DFT results

Calculations on ordered NbAs₀.₂₅P₀.₇₅ in Cm with r2SCAN yield a lattice constant a of 15.32 Å, a lattice constant b of 3.377 Å and a lattice constant c of 12.02 Å.

Calculations on ScNbCo₄ in F4̄3m with r2SCAN yield a lattice constant a of 6.718 Å.

Calculations on a substitutional lutetium impurity at the indium site in roquesite (CuInS₂) (1 in 8) with r2SCAN yield a lattice constant a of 5.526 Å, a lattice constant c of 11.18 Å, a mean distance from the doped site to its 4 nearest neighbours of 2.545 Å and a change in volume per atom of 0.610 %.

Calculations on La₂FeZnC in P4/mmm with r2SCAN yield a lattice constant a of 5.344 Å and a lattice constant c of 3.659 Å.

Calculations on P substituting for S (site 1 of 2) in Ge3S2Se in P21/m (25% P) with r2SCAN+rVV10 yield a lattice constant a of 5.665 Å, a lattice constant b of 3.614 Å, a lattice constant c of 12.55 Å, a mean distance from the doped site to its 3 nearest neighbours of 2.433 Å and a change in volume per atom of -2.196 %.

Calculations on a substitutional germanium impurity at the gold site in A15 Nb₃Au (1 in 8) with r2SCAN yield a lattice constant a of 5.211 Å, a mean distance from the doped site to its 12 nearest neighbours of 2.849 Å and a change in volume per atom of -0.351 %.

Calculations on MgZrPtAg in F-43m with r2SCAN yield a lattice constant a of 6.601 Å.

With r2SCAN, we obtain for a substitutional nickel impurity at the zinc site (site 4 of 4) in Ir₃Zn₇ in P1̄ (1 in 21) a lattice constant a of 3.871 Å, a lattice constant b of 5.263 Å, a lattice constant c of 7.086 Å, a mean distance from the doped site to its 12 nearest neighbours of 2.637 Å and a change in volume per atom of -0.844 %.

Calculations on N substituting for B in α-MoB2 in P6/mmm (6.25% N) with r2SCAN yield a lattice constant a of 3.007 Å, a lattice constant c of 3.428 Å, a mean distance from the doped site to its 3 nearest neighbours of 1.651 Å and a change in volume per atom of 2.472 %.

With HSE06, we obtain for a substitutional titanium impurity at the tin site in chalcopyrite ZnSnAs₂ in I4̄2d (10% Ti) a lattice constant a of 5.870 Å, a lattice constant c of 11.75 Å, a mean distance from the doped site to its 4 nearest neighbours of 2.483 Å and a change in volume per atom of -0.837 %.

With r2SCAN, we obtain for a substitutional tantalum impurity at the vanadium site in MgV₂Ga₄ in I4/mmm (1 in 8) (remark: doubtful: the cells may be in different spin or electronic states, so their differences needn't come from the stated change) a lattice constant a of 6.493 Å, a lattice constant c of 5.330 Å, a mean distance from the doped site to its 10 nearest neighbours of 2.725 Å and a change in volume per atom of 4.287 %.

With PBEsol, we obtain for V₄SO₇ in Imm2 (close pair) a lattice constant a of 6.307 Å, a lattice constant b of 11.62 Å, a lattice constant c of 6.874 Å and a shortest distance between the two S atoms of 2.582 Å.

With r2SCAN, we obtain for Hf₂PdH₂ in I4/mmm a lattice constant a of 3.208 Å and a lattice constant c of 12.12 Å.

With PBEsol, we obtain for Ta substituting for Mg in bridgmanite (MgSiO3) in Pnma (1 in 8) a lattice constant a of 4.984 Å, a lattice constant b of 6.961 Å, a lattice constant c of 4.873 Å, a mean distance from the doped site to its 8 nearest neighbours of 2.273 Å and a change in volume per atom of 3.234 %.

Calculations on a substitutional sulfur impurity at the tellurium site in SiTe in Cmc2₁ (4.17% S) with r2SCAN+D3(BJ) yield a lattice constant a of 3.816 Å, a lattice constant b of 14.70 Å, a lattice constant c of 4.055 Å, a mean distance from the doped site to its 2 nearest neighbours of 2.187 Å and a change in volume per atom of -0.757 %.

Calculations on Au substituting for Cu (next to 4 Cr and 8 Pt) in CrPt4Cu3 in C2/m (1 in 12) with PBEsol yield a lattice constant a of 5.470 Å, a lattice constant b of 5.470 Å, a lattice constant c of 7.748 Å, a mean distance from the doped site to its 12 nearest neighbours of 2.723 Å and a change in volume per atom of 1.382 %.